First-principles data

Crystal, Case, Functional, Remark, Stable charge state at the Si VBM [e], Equilibrium charge state at EF = EC in Si [e]
O vacancy near an interface of the HfO₂/SiO₂/Si(110) stack, "0.1 Å into the amorphous HfO2 from interface 2, the first interface of SiO2 with HfO2, at a site bonded to 2 Hf + 1 Si", HSE06, one site in one model; shallow levels aren't counted; a nearby site is lower; a lower state of another sort isn't counted; a lower structure may be missing, 2, 0.00
O vacancy with added H near the SiO₂/Si(001) interface, 0.3 Å into the Si from interface 1, r²SCAN, one site in one model; shallow levels aren't counted; its depth differs with its charge, 1, 0.00